First-principles data

rev-vdW-DF2 predicts that Cr₂AlC MAX phase has a formation enthalpy of -0.21 eV/atom. Experimentally, InP (F-43m) has a = 5.869 Å (zincblende, table headed low temperature). r²SCAN gives zinc-blende InP a cell length a of 5.907 angstrom.